With OFR2, we obtain for Mg2AsP3 in C2 an electron effective mass of 0.20 m_e.
Calculations on Mg4ZnS3Se2 in R3m (-1% biaxial strain in the (0001) plane) with r2SCAN (remark: without LO-TO splitting) yield a highest zone-center phonon of 408 cm-1.
With PBEsol, we obtain for In4NSbPAs in Cm (uniaxial strain ∥ [010]: +0.75%) (remark: without LO-TO splitting) a highest zone-center phonon of 489 cm-1.
Calculations on Al3NP2 in P3m1 (P = 10 GPa) with r2SCAN yield a volume of 15.6 Å³/atom.
Calculations on RbTlI2 in R3m with LDA yield a formation energy of -1.27 eV/atom.
Calculations on PtAg3 in Pm-3m (+2% biaxial strain in the (111) plane) with LDA yield a lowest optical phonon at the zone centre (negative if imaginary) of 112.0 cm⁻¹.
Calculations on HfMo3S5Te3 in P3m1 with r²SCAN+D3(BJ) yield a magnetic moment of 0.06 μB/atom.
With LDA, we obtain for BeSe in P4/nmm (-0.5% uniaxial strain along [100]) a calculated band gap of 2.37 eV. As measured, unstrained BeSe (F-43m) has a band gap of 4.0 eV.